Calculated properties

amorphous InGaZnO₄, Ga atom (bonded to 4 O; 3.20 Å from the defect) at an O vacancy holding one H (charge +1; as H on metal; the missing O was bonded to 1 Ga and 2 Zn; nearest metals Ga at 1.7 Å, Zn at 2.2 Å, Zn at 2.3 Å, Ga at 3.2 Å and Ga at 3.4 Å) | r2SCAN (remark: such values missed their lab check; a learned potential made the glass) | quadrupole coupling C_Q of ⁷¹Ga: -27.2 MHz | field-gradient asymmetry η: 0.17